Simulation summary

At the ωB97M-V/SMD//B3LYP-D4 level, NH₂O⁻-mediated Si–O bond scission in the SiO₂ model cluster Si(OSiH₃)₃-OH in water (3 added explicit waters, c(etchant) = 1 mol/L, along the associative path) (remark: this method missed its lab check) shows an electronic energy of the first transition state relative to the separated reactants (Si-O forms and H transfer) of -64.5 kJ/mol, an electronic energy of the intermediate relative to the separated reactants (adduct) of -92.3 kJ/mol, an electronic energy of the second transition state relative to the separated reactants (Si-O breaks) of -23.0 kJ/mol and an electronic energy of the product complex relative to the separated reactants of -29.9 kJ/mol.
At the ωB97M-V/SMD//B3LYP-D4 level, the H₃PO₄-assisted attack of water on Si(OH)₃-OHf(OH)₃ (a cluster representing hafnium silicate) that breaks the Si–O bond in aqueous solution (3 added explicit waters, c(etchant) = 1 mol/L, along the associative path) (remark: this method missed its lab check; includes the metal's uptake of water; the metal may hold too few waters; forms with a further bridge, which can be much lower, were left out) shows an electronic energy of the first transition state relative to the separated reactants (Si-O forms and 2 H transfers) of -84.3 kJ/mol, an electronic energy of the intermediate relative to the separated reactants (adduct) of -106.2 kJ/mol and an electronic energy of the second transition state relative to the separated reactants (Si-O breaks) of -94.1 kJ/mol.
According to ωB97M-V/SMD//B3LYP-D4, Si-Si bond oxidation in an aqueous medium with ClO⁻ as the oxidant (silicon represented by a Si(SiH₃)₃-SiH₃ cluster) (with 3 extra water molecules treated explicitly, 1 mol L⁻¹ etchant, oxidation via a multistep mechanism) (remark: this method missed its lab check; no saddle was found, so a constrained structure stands in for it) has an electronic energy of the first transition state relative to the separated reactants (Si-O forms) of -30.5 kJ/mol.
According to ωB97M-V/SMD//B3LYP-D4, NH₂O⁻-mediated Si–Ge bond scission in the SiGe model cluster SiH(GeH₃)₂-GeH₃ in water (3 added explicit waters, c(etchant) = 1 mol/L, along the associative path) (remark: this method missed its lab check; no saddle was found, so a constrained structure stands in for it) has an electronic energy of the first transition state relative to the separated reactants (Si-O forms) of -18.4 kJ/mol and an electronic energy of the second transition state relative to the separated reactants (Si-Ge breaks) of -20.9 kJ/mol.
According to ωB97M-V/SMD//B3LYP-D4, the Si(OSiH₃)₃-H cluster (model of silicon's native oxide) with its Si-H bond oxidized by H₂SO₅ in water (3 additional explicit water molecules, 1 M preassociated etchant, stepwise oxidation) (remark: this method missed its lab check; a structure keeps a stray imaginary mode) has an electronic energy of the first transition state relative to the separated reactants (Si-O forms and 2 H transfers) of 40.3 kJ/mol.
According to ωB97M-V/SMD//B3LYP-D4, the Si–O bond-breaking reaction between the F⁻ ion and SiH₃-OH under aqueous conditions (3 added explicit waters, c(etchant) = 1 mol/L, along the associative path) (remark: this method missed its lab check) has an electronic energy of the first transition state relative to the separated reactants (Si-F forms) of -24.5 kJ/mol and an electronic energy of the product complex relative to the separated reactants of 37.6 kJ/mol.
According to ωB97M-V/SMD//B3LYP-D4, the breaking of the Si-N bond in a cluster model of SiCN, Si(NH₂)₃-N(CH₃)SiH₃, by HF with H₃O⁺ participation in the aqueous phase (with 3 extra water molecules treated explicitly, 1 mol L⁻¹ preassembled etchant, via an associative pathway) (remark: this method missed its lab check; no saddle was found, so a constrained structure stands in for it) has an electronic energy of the first transition state relative to the separated reactants (Si-O forms) of -104.3 kJ/mol.
According to ωB97M-V/SMD//B3LYP-D4, the cleavage by aqueous HF of the Ta–N bond in a TaO(OH)₂-NHTaO(OH)₂ cluster modeling the oxidized surface of tantalum nitride (3 additional explicit waters, etchant concentration 1 mol/L, via initial coordination of the entering group to the metal) (remark: this method missed its lab check; includes the metal's uptake of water; the metal may hold too few waters; forms with a further bridge, which can be much lower, were left out) has an electronic energy of the first transition state relative to the separated reactants (Ta-F forms and H transfer) of -165.7 kJ/mol, an electronic energy of the intermediate relative to the separated reactants (with the bond whole and a new group other than water on the metal) of -230.7 kJ/mol and an electronic energy of the second transition state relative to the separated reactants (Ta-N breaks and H transfer) of -180.4 kJ/mol.